{"compound": "MgPbSSe", "space_group": "#187", "system": "(11-20) surface, t_film = 10.0 Å", "method": "HISS", "calculated band gap [eV]": 1.9}
{"compound": "Na2UO3", "space_group": "C2/m", "system": "(010) surface, 5.1 Å film", "method": "r2SCAN meta-GGA", "ionization potential [eV]": 2.4}
{"compound": "Sc2ZrO", "space_group": "#194", "system": "(10-10) surface, t_film = 8.2 Å", "method": "r2SCAN meta-GGA", "density of states within about 0.2 eV of the Fermi level [states/eV per atom]": 1.095}
{"compound": "MnSnSe4", "space_group": "#12", "system": "freestanding sheet, layer count 1", "method": "r2SCAN meta-GGA", "remark": "doubtful: it includes the strain energy of another functional's geometry", "formation energy [eV/atom]": -0.5}
{"compound": "Ni3Ga7", "space_group": "#229", "system": "neutral native Ni interstitial, supercell size: 40 atoms", "method": "HSE06 hybrid DFT", "density of states within about 0.4 eV of the Fermi level [states/eV per atom]": 0.207}
{"compound": "double perovskite barium dysprosium niobate", "system": "Cl atom occupying an O lattice site, 8.33% Cl substitution", "method": "TASK", "density of states within about 0.4 eV of the Fermi level [states/eV per atom]": 0.467, "spin polarisation near the Fermi level [%]": -90.25, "net spin moment of the cell [μB]": 9.004, "largest spin moment on one atom [μB]": 4.638}
{"compound": "TaNbWMo", "space_group": "#35", "system": "neutral antisite Ta on the W sublattice, 36-site supercell, all Δμ = 0 relative to the elemental phases", "method": "PET-OMat-S (machine-learned potential)", "formation energy [eV]": 0.0}
{"compound": "InNH5OF4", "space_group": "#2", "method": "HSE06 hybrid DFT", "calculated widest gap near the Fermi level [eV]": 7.109, "calculated gap between filled and empty levels [eV]": 7.109}
{"compound": "strontium trisulfide", "space_group": "#113", "system": "(100) surface, t_film = 10.0 Å", "method": "HSE06 hybrid DFT", "calculated band gap [eV]": 2.3}
{"compound": "neptunium dodecaboride", "space_group": "#225", "system": "(001) surface, t_film = 11.1 Å", "method": "DFT (PBEsol)", "surface energy [J/m2]": 4.1}
{"compound": "FeRhS4", "space_group": "#14", "system": "(010) surface, t_film = 11.0 Å", "method": "DFT (PBEsol)", "work function [eV]": 4.9}
{"compound": "SrH4N2", "space_group": "I41/amd", "system": "(110) surface, 9.6 Å film", "method": "optB88-vdW", "ionization potential [eV]": 4.5}